Simulation summary

r2SCAN+D3(BJ) run on gallium orthophosphate (Cmcm), lattice fixed to that of GaVO4 (remark: without LO-TO splitting) finished: maximum zone-center phonon frequency (no LO-TO splitting) = 1080 cm^-1
GW (G0W0 from r2SCAN) run on Al6P2AsSb3 (P3m1) finished: calculated minimum vertical band gap = 1.384 eV